## Si(100)-(2×1), with one H on each dimer atom, then modified (H replaced by I: 6.8 per nm²), recoil ejection of I from the surface, kick along the outward normal to the I atom, which has 1 I-Si bond to the surface and is outermost, 1.18 nm² cell at 0 K
r2SCAN molecular dynamics results
remark: not checked against measurements
outward kinetic energy left to the I once it has escaped (estimated after a recoil of 3.732 eV): 0.18 eV
outward kinetic energy left to the I once it has escaped (estimated after a recoil of 4.142 eV): 0.67 eV

## β-silicon nitride, P_Si–Mg_Si center, charge 0, spin 1/2, about C1 symmetry, nucleus: Si with 4 N at 1.72 to 1.74 Å, 1.74 Å from the atom with the most spin, mean of 2 alike
PBEsol on HSE06 geometries results
net spin on the atom (in its Voronoi cell): 0.005 electrons

## gaseous BCpMe2, name: (cyclopentadienyl)dimethylborane
r2SCAN-D4//ωB97X-D3(BJ) results
remark: not checked against measurements
vertical ionization energy: 8.21 eV
adiabatic ionization energy: 7.82 eV
adiabatic electron affinity: 0.25 eV
anion vertical detachment energy: 0.74 eV

## orthorhombic antipolar HfO2 (space group No. 61, Pbca) containing silver on 6.25% of its cation sites and charge-balancing oxygen vacancies on 4.69% of its O sites, stress-free, one quasi-random Hf30Ag2O61 cell
r2SCAN+rVV10 results
effective coordination number of Ag: 5.2
mean bond length of Ag: 2.426 Å
effective coordination number of Hf: 6.5
mean bond length of Hf: 2.120 Å
effective coordination number of O: 3.3
mean bond length of O: 2.122 Å

## a-GaZnO (Ga:Zn = 1:5), Zn atom (bonded to 3 O and 1 H; to 4 O without the defect; 1.61 Å from the defect) at an O vacancy holding one H (charge +1; as H on metal; the missing O was bonded to 4 Zn; nearest metals Zn at 1.6 Å, Zn at 2.0 Å, Zn at 2.1 Å, Zn at 2.9 Å and Zn at 3.5 Å)
HSE06 on r2SCAN geometries results
remark: such values missed their lab check; a learned potential made the glass
quadrupole coupling C_Q of ⁶⁷Zn: -25.0 MHz

## α-cristobalite SiO2 (101) with silanol number α_OH = 4.9 nm⁻² (single silanols), Si atom (in a molecule with no bond to the surface; bonded to O and 3 C) of intact adsorbed SiMe3(OH), coverage 0.61 per nm²
r2SCAN+rVV10 results
bond length Si-O: 1.69 Å
bond length Si-C: 1.86 Å
height above the adsorbate-free surface's top heavy atom: 2.5 Å

## orthorhombic Hf0.5Zr0.5O2 between W(001) electrodes with 6.0 more O per nm², Hf atom (bonded to 6 O at 2.01 to 2.23 Å; 2.1 Å from the defect's centre; 3.1 Å into the orthorhombic Hf0.5Zr0.5O2 from the electrode's outer plane that the polarization points away from) at an O vacancy (1.4 Å outside the electrode's outer plane that the polarization points away from) in a stack
LAK ΔSCF on r2SCAN geometries results
remark: atoms' shifts narrowly missed their lab check; one small model of the interface; the stack has a lower, rebuilt form; atoms move off their sites; the defect has rebonded away from its first site; the oxide's binding energies are probably too high
difference of the Hf 4f binding energy from that of gaseous HfF4 (the solid's counted from the Fermi level, and the gas's from the vacuum level): -8.68 eV

## reaction Ni(CH2CHCH2)(Cp)* → Ni(Cp)* + CH2CHCH2* on Si-terminated NiSi2(111) precovered with 2.6 N(CH3)2 per nm², 1.15 nm² cell
optB88-vdW//rev-vdW-DF2 results
remark: the same calculation in rev-vdW-DF2 missed its lab check on clean surfaces' barriers
activation barrier from the adsorbed reactant: 0.27 eV
energy of the transition state relative to the gas-phase reactant: -1.22 eV
energy of the transition state less that on the clean surface, both relative to the gas: 0.37 eV

## H-containing amorphous SiOCN (11 at.% H, simulated as Si40O40N18C10H14), reaction Si-C + H2S → Si-SH + H-C of one molecule with one Si-C bond, at one 1.98 Å bond picked for a low transition state and for a low product, with the attacked Si bonded to 2 O, 1 N and 1 C, and the leaving C to 2 H and 2 Si at angles of 97°, 109° and 140° to the bond, with the molecule beside it, before it reacts
r2SCAN+rVV10 results
remark: the glass is a bond-switching model
Bader charge of the attacked Si: 3.04 e
Bader charge of the leaving C: -1.34 e
Bader charge of the molecule's S: 0.08 e
Bader charge of the transferred H: -0.01 e

## gaseous Mo(C2H4), name: (ethylene)molybdenum
binary-encounter-Bethe (BEB) theory on G0W0 levels//ωB97X-D3(BJ) results
remark: not checked against measurements
total electron-impact ionization cross section at 50 eV: 14.2 Å²
total electron-impact ionization cross section at 70 eV: 14.3 Å²
total electron-impact ionization cross section at 100 eV: 13.5 Å²
total electron-impact ionization cross section at 200 eV: 10.3 Å²
total electron-impact ionization cross section at 500 eV: 5.93 Å²
total electron-impact ionization cross section at 1000 eV: 3.56 Å²

## Si on Sn's site in free-standing monolayer SnS (puckered)
HSE06 results
remark: the same atoms are lower as another defect; not checked against measurements
formation energy when neutral (from diamond-structure Si and α-Sn): 0.79 eV

## N_O defect near the Al2O3-on-GaN(0001) interface, 1.8 Å into the amorphous Al2O3 from interface 2, the N face, (000-1), of GaN against Al2O3, at a site bonded to 3 Al
HISS results
remark: one site in one model; the defect moves or rebonds away from this site; the same calculation in HSE06 missed its lab check
transition level above valence band of GaN (0/-1): 1.58 eV

## silicon carbodiimide nitride (Aea2, orthorhombic), Ag_Si
r2SCAN results
distance from the Ag atom to its nearest neighbour, C (charge +2): 1.95 Å
displacement of the Ag atom from the lattice site (charge +2): 1.87 Å
distance from the Ag atom to its nearest neighbour, C (charge +1): 1.94 Å
displacement of the Ag atom from the lattice site (charge +1): 1.94 Å
distance from the Ag atom to its nearest neighbour, N (charge -2): 2.06 Å
displacement of the Ag atom from the lattice site (charge -2): 0.68 Å

## H in place of one Al atom in the top plane of the Al-terminated γ-TiAl(110) surface, indices of the four-atom cell, H sits at the side of the vacancy, whose formation is included
rev-vdW-DF2 results
remark: this method missed its lab check on pure metals
substitution energy (H taken from gaseous ½ H2, Al returned to solid Al): 0.69 eV
segregation energy (from the like site 5.5 Å deep, negative if this site is favored): -1.30 eV

## substitutional Mg on the Ru site in amorphous Ru70Ta30, mean over sites
r2SCAN results
remark: not checked against measurements; a learned potential made the glass
substitution energy (against bulk Mg and bulk Ru): 0.72 eV

## titanium silicon carbide (P63/mmc, hexagonal), Fe_Ti, the lowest of the inequivalent sites
optB86b-vdW on r2SCAN geometries results
remark: not checked against measurements
solution energy (against bulk Fe and bulk Ti): 2.39 eV

## rutile tin dioxide (P42/mnm, tetragonal), Zn_Sn–N_O center, charge +3, C1 symmetry, local vibrational mode: the 2nd highest of 3, an asymmetric O-N-O stretch
r2SCAN results
remark: its lab check passed, but had no case like this
harmonic wavenumber: 1154 cm-1
harmonic wavenumber (¹⁵N in place of ¹⁴N at the defect's N): 1129 cm-1
harmonic wavenumber (¹⁸O in place of ¹⁶O at an O 1.27 Å from the defect's N): 1139 cm-1

## dissociation step Mo(NH2)(PF3)2(ad) → Mo(PF3)2(ad) + NH2(ad) on β-Mo2N(001) with mixed Mo/N termination
RPBE//rev-vdW-DF2 results
remark: this method puts whole depositions too far uphill
reaction energy (each species adsorbed separately): 0.40 eV

## gaseous Sc(vinyl)3, name: trivinylscandium
ωB97M-V without VV10//ωB97X-D3(BJ) results
dipole moment: 0.64 D

## divanadium nitride (P-31m, trigonal), vacancy-mediated Zr diffusion, on V's site, paired with a vacancy of V, rich limits set by the pure elements or spontaneous vacancies, ignoring other compounds
PBEsol on r2SCAN geometries results
remark: the same calculation in r2SCAN missed its lab check; diffusion in real samples may be far faster
activation energy of diffusion with equilibrium vacancies (V-rich): 5.39 eV
activation energy of diffusion with equilibrium vacancies (N-rich): 3.71 eV

## Y at the coincidence interface of Cu(111) with bcc Ta(110), one solute atom per 0.78 nm², matched at 14:10 surface cells, rotated by 10.2°, Ta strained by 3.1% and -2.7%
RPBE results
remark: not checked against measurements; an idealized interface, with no sites tried inside the Ta
segregation energy from a substitutional site in bulk Cu (negative if bound) (most stable site): -0.64 eV

## a-InZnO (In:Zn = 1:2), In atom (bonded to 6 O; 3.47 Å from the defect) at an O vacancy holding one H (charge +1; as H on metal; the missing O was bonded to 4 Zn; nearest metals Zn at 1.9 Å, Zn at 1.9 Å, Zn at 2.0 Å, Zn at 2.5 Å and Zn at 3.5 Å)
r2SCAN results
remark: such values missed their lab check, which had only other elements; a learned potential made the glass; the sign means little, as η is near 1
quadrupole coupling C_Q of ¹¹⁵In: -221 MHz
field-gradient asymmetry η: 0.94

## carbon (Fd-3m, cubic), Sc_C, net spin 0 μB at charge +1 and 1 μB at charge 0
r2SCAN results
remark: the spin is unsure; may be a broken-symmetry spin state; such values missed their lab check
emission width at 0 K (electron capture at charge +1): 0.14 eV
emission width at 0 K (hole capture at charge 0): 0.11 eV

## Mg3CdTe4 (P-43m, cubic), Co_i, an ordered alloy
r2SCAN+rVV10 results
Bader charge of the Co atom (defect charge +2): 0.56 e
Bader charge of the Co atom (defect charge +1): 0.30 e
Bader charge of the Co atom (defect charge -1): -0.20 e